Computed values

Q: What does r²SCAN+rVV10 give for the neutral Pd$_\text{Pb}$ defect in Pb$_{2}$Pd$_{3}$As [R$\bar{3}$m] (24-atom supercell)?
A: The DOS within ~0.4 eV of E$_{F}$ is 0.379 states/eV per atom.

Task: estimate the HSE06+D3(BJ) result for CaHgOS [P6$_{3}$mc] (+1.6% biaxial strain in the (0001) plane, indexed on the ordered cell).
Answer: computed widest band gap in the vicinity of the Fermi level 1.857 eV and computed E$_{LUMO}$ − E$_{HOMO}$ 1.857 eV